First-principles data

Task: estimate the DFT (PBEsol) result for InNaK<sub>2</sub>Sb<sub>2</sub> (Cmce).
Answer: calculated largest E<sub>g</sub> near the Fermi energy 0.641 eV and calculated energy of the lowest unoccupied state relative to the highest occupied state 0.641 eV

Q: What does PET-OMat-S (machine-learned potential) give for a neutral tungsten monovacancy (VW) (site 2 of 3) in ordered W<sub>0.625</sub>Mo<sub>0.375</sub> (P4/mmm) (32-atom host supercell, Mo-rich regime)?
A: The energy of formation is 3.20 eV.

Q: What does DFT (r2SCAN) give for P substituting for Ge (site 8 of 11) in Ge11Si5 (Cm) (1 in 33)?
A: The cell parameter a is 6.837 Å, the unit-cell edge length b is 3.959 Å, the unit cell dimension c is 25.80 Å, the mean distance between the dopant and its 4 nearest neighbours is 2.371 Å and the relative change in volume per atom is -0.459 %.

Task: estimate the optPBE-vdW result for L12 CuAu<sub>3</sub>.
Answer: mean density of states in a window of roughly ±0.4 eV centred on E<sub>F</sub> 0.291 states/eV per atom

Task: estimate the DFT (LDA) result for a neutral S-on-Cu antisite in CuSn2S4 (Fd-3m) (28-atom cell, from the pure elements) (remark: doubtful: it includes the strain energy of another functional's geometry).
Answer: energy of formation 1.39 eV

Task: estimate the hybrid DFT (HSE06) result for a substitutional lithium impurity at the vanadium site (Li<sub>V</sub>) in V<sub>2</sub>MgO<sub>4</sub> (I4<sub>1</sub>/amd) (1 out of 8).
Answer: total magnetization of the cell 0.001 μ_B and largest single-site spin moment (m<sub>max</sub>) 1.850 μ_B

Q: What does DFT (PBEsol) give for Au substituting for Pd (site 3 of 4) in Nb2PtPd9 (P4/mmm) (1 in 18)?
A: The energy of substitution is 0.71 eV.

Q: What does DFT (r2SCAN) give for Ba<sub>4</sub>N<sub>2</sub>HI (R-3m)?
A: The cell parameter a is 4.116 Å and the unit cell dimension c is 45.65 Å.

Task: estimate the MACE-MPA-0 (machine-learned potential) result for Ti8CoIr7Rh8 (P2).
Answer: volume per atom 14.5 Å^3/atom

Task: estimate the DFT (PBEsol) result for Ga<sub>5</sub>YLa<sub>4</sub> (P4/mmm).
Answer: wavenumber of the lowest-lying optical phonon at the Brillouin zone centre (negative if imaginary) 42.99 1/cm

Q: What does DFT (r2SCAN) give for a neutral fluorine monovacancy (VF) in PdRb<sub>2</sub>F<sub>2</sub>Cl<sub>2</sub> (Pmm2) (supercell of 28 atoms)?
A: The total magnetization of the cell is 1 μ_B and the largest single-site spin moment (m<sub>max</sub>) is 0.567 μ_B.

Q: What does DFT (PBEsol) give for ScMg2Cu2 (P-1)?
A: The volume per atom is 18.1 Å^3/atom.

Task: estimate the DFT (r2SCAN) result for BaMgGa3 (I-4m2).
Answer: bulk modulus B 47 GPa

Q: What does DFT (r2SCAN) give for a substitutional lutetium impurity at the scandium site (LuSc) in RuScK<sub>2</sub>O<sub>6</sub> (Fm-3m) (1 out of 4)?
A: The cell parameter a is 7.995 Å, the mean distance between the dopant and its 6 nearest neighbours is 2.142 Å and the relative change in volume per atom is 1.615 %.

Q: What does HISS give for PbFe<sub>2</sub>Ba<sub>3</sub>O<sub>9</sub> (P-3m1)?
A: The largest single-site spin moment (m<sub>max</sub>) is 3.825 μ_B.

Task: estimate the PET-OMAD-S (machine-learned potential) result for Zn<sub>2</sub>Rh<sub>3</sub>Sb (P-3m1).
Answer: c<sub>44</sub> 38.83 GPa, Voigt-Reuss-Hill Poisson ratio ν<sub>VRH</sub> 0.379, isotropic aggregate V<sub>P</sub> 4.707 km s⁻¹, aggregate shear-wave velocity V<sub>S</sub> 2.077 km s⁻¹ and θ<sub>D</sub>^el 287.9 K

Task: estimate the hybrid DFT (HSE06) result for Te substituting for Sb (site 1 of 7) in In2Ga5Sb7 (Cm) (14.3% Te).
Answer: calculated energy of the lowest unoccupied state relative to the highest occupied state 0.000 eV

Task: estimate the DFT (r2SCAN) result for NbK<sub>3</sub>O<sub>2</sub>SeS (Cm).
Answer: volume per atom 28.2 Å^3/atom

Task: estimate the HSE12s result for the (001) face of β-BiCsS<sub>2</sub> (P2<sub>1</sub>/c) (7.2 Å slab).
Answer: calculated VBM–CBM gap 2.66 eV
Measurements on bulk BiCsS2 (β, CsSbS2 type, P21/c) find a band gap of 1.43 eV.

Task: estimate the hybrid DFT (HSE06) result for Pt3Pd5 (R-3m).
Answer: mean density of states in a window of roughly ±0.4 eV centred on E<sub>F</sub> 1.214 states/eV per atom

Task: estimate the DFT (PBEsol) result for the (11-20) face of SnFeLa<sub>2</sub>O<sub>6</sub> (R-3) (11.6 Å slab) (remark: not the ground state).
Answer: vacuum work function 3.98 eV

Task: estimate the WC result for a neutral aluminum antisite on the gallium site (AlGa) (site 2 of 2) in AlGa<sub>4</sub>InN<sub>6</sub> (R3) (24-atom cell, chemical potentials of the pure elements) (remark: doubtful: it includes the strain energy of another functional's geometry).
Answer: energy of formation -1.98 eV

Task: estimate the r²SCAN+D3(BJ) result for the (010) face of ordered Cd<sub>0.2</sub>Zn<sub>0.8</sub>Se<sub>0.8</sub>Te<sub>0.2</sub> (Imm2) (4.1 Å slab) (remark: doubtful: it includes the strain energy of another functional's geometry).
Answer: surface formation energy 0.42 J m-2

Task: estimate the DFT (PBEsol) result for InRh<sub>2</sub>Np<sub>2</sub> (P4/mbm).
Answer: volume per atom 19.9 Å^3/atom

Task: estimate the BEEF-vdW result for Cr3HfTi2N6 (P3m1).
Answer: mean density of states in a window of roughly ±0.4 eV centred on E<sub>F</sub> 0.379 states/eV per atom, near-E<sub>F</sub> spin polarization 6.74 % and largest single-site spin moment (m<sub>max</sub>) 2.610 μ_B

Task: estimate the r²SCAN+SOC result for TaNb2Al (P4/mmm).
Answer: volume per atom 17.4 Å^3/atom

Q: What does DFT (r2SCAN) give for BiSnAu (R3)?
A: The formation enthalpy is 0.04 eV/atom.

Q: What does SevenNet-l3i5+D3(BJ) (machine-learned potential) give for In<sub>2</sub>Se<sub>3</sub>S<sub>2</sub> (Cm)?
A: The volume per atom is 26.1 Å^3/atom.

Q: What does PET-OMat-S (machine-learned potential) give for the (100) surface of Sr2AgAl (P21/m) (11.9 Å film)?
A: The surface formation energy is 0.40 J m-2.

Task: estimate the r²SCAN+SOC result for a substitutional molybdenum impurity at the tantalum site (MoTa) in AgTaHf (P4/nmm) (1 out of 8).
Answer: mean density of states in a window of roughly ±0.4 eV centred on E<sub>F</sub> 0.765 states/eV per atom

Q: What does DFT (r2SCAN) give for a substitutional bismuth impurity at the calcium site (BiCa) (site 3 of 3) in Gd<sub>4</sub>Ca<sub>3</sub>O<sub>9</sub> (R3) (1 out of 6)?
A: The calculated largest E<sub>g</sub> near the Fermi energy is 1.294 eV and the calculated energy of the lowest unoccupied state relative to the highest occupied state is 1.109 eV.

Q: What does DFT (PBEsol) give for the (10-10) face of InRhY (P-62m) (6.4 Å slab)?
A: The vacuum work function is 3.34 eV.